Simulation summary

1. Hf22.5Lu16.4Si2O29.5N29.5 glass: r2SCAN+rVV10 (remark: a learned potential made the glass; this method failed its lab check; its conductivities tend to be low) AF thermal conductivity at 300 K 0.718 W/(m K), thermal diffusivity at 300 K 0.310 mm²/s
2. amorphous As20Sb11Te69: r2SCAN+rVV10 (remark: a learned potential made the glass; this method failed its lab check; its conductivities tend to be low) AF thermal conductivity at 300 K 0.140 W/(m K), thermal diffusivity at 300 K 0.119 mm²/s